{"formula": "RbAuO₂ (rubidium gold oxide)", "sg": "Cmcm", "xc": "MACE-MPA-0 (machine-learned potential)", "enthalpy of formation [eV per atom]": -0.93}
{"formula": "CaZnSi₂N₄", "sg": "I4̄", "xc": "SevenNet-0 (machine-learned potential)", "remark": "without LO-TO splitting", "top zone-centre optical mode [1/cm]": 841}
{"formula": "Mg2Si", "sg": "Fm-3m", "xc": "HSE06", "lattice parameter a [angstrom]": 6.338, "density ρ [g cm⁻³]": 2.001, "mean nearest-neighbor separation [angstrom]": 2.744, "minimum first-shell distance around Si [angstrom]": 2.744, "d_max from Si to its first coordination shell [angstrom]": 2.744, "experiment": "a = 6.351 Å (β, cubic, precipitate phase in Al-Mg-Si alloys), density 1.95 g/cm³ (fluorite, calculated from lattice constant)"}
{"formula": "Lu₂OSeF₂", "sg": "R3̄m", "xc": "LMBJ", "calculated VBM–CBM gap [eV]": 4.55}